First-principles data

Within r2SCAN, Al₃BaZn (space group I4mm, #107) is found to have a density of states within about 0.2 eV of the Fermi level of 0.329 states/eV per atom.